compound	system	functional	remark	result
BH3(ads) → BH2(ads) + H(ads) on Mo(321) at a (CH3)3CN precoverage of 3.0 nm⁻²	supercell area of 1.67 nm²	optB88-vdW//rev-vdW-DF2	the same calculation in rev-vdW-DF2 missed its lab check on clean surfaces' barriers; the layer rearranges into a lower form than its reference; the layer has a lower arrangement that the search missed; counts from the reactant's rearranged layer; the search may have missed a lower arrangement of the layer	activation barrier from the adsorbed reactant 0.03 eV; reverse activation barrier from the separately adsorbed products 0.74 eV
reaction Ir(acac)3* → Ir(CH3C(O)CC(CH3)O)(acac)2* + H* on Ir(211) precovered with 4.4 Al per nm²	1.82 nm² cell, acac: acetylacetonate	optB88-vdW//rev-vdW-DF2	the same calculation in rev-vdW-DF2 missed its lab check on clean surfaces' barriers	activation barrier from the adsorbed reactant 0.41 eV; energy of the transition state relative to the gas-phase reactant -2.62 eV
elementary step Ru(acac)2(CO)2* → Ru(acac)2(CO)* + CO* on Ru(0001) with 12.6 Si nm⁻² preadsorbed	1.59 nm² cell, acac: acetylacetonate	optB88-vdW//rev-vdW-DF2	the same calculation in rev-vdW-DF2 missed its lab check on clean surfaces' barriers; the surface itself rearranges; an adsorbed state may be short-lived; the layer has a lower arrangement that the search missed; the search may have missed a lower arrangement of the layer; DFT didn't follow the whole path	activation barrier from the adsorbed reactant 1.12 eV
CHC(O)CHCO* → CC(O)CHCO* + H* on Rh(100)	-	rev-vdW-DF2	this method missed its lab check	activation barrier from the adsorbed reactant 0.68 eV